Computed values

With DFT (r2SCAN), we obtain for Rh4Ir (space group I4/m) a bare plasma frequency ω_pl of 8.85 eV, a root-mean-square Fermi velocity of 5.89 ×10⁵ m/s, a ρ·λ of 3.95 ×10⁻¹⁶ Ω m², a lowest plasma frequency ω_p of 8.78 eV, a highest plasma frequency ω_p in any direction of 8.98 eV and a ρ × λ (best axis) of 3.84 ×10⁻¹⁶ Ω m².

Calculations on V2Ni9Zn (space group P4/mmm, no. 123) with DFT (r2SCAN) yield a bare plasma frequency ω_pl of 2.09 eV, a root-mean-square Fermi velocity of 3.05 ×10⁵ m/s, a ρ·λ of 41.6 ×10⁻¹⁶ Ω m², a lowest plasma frequency ω_p of 1.93 eV, a highest plasma frequency ω_p in any direction of 2.17 eV and a ρ × λ (best axis) of 39.3 ×10⁻¹⁶ Ω m².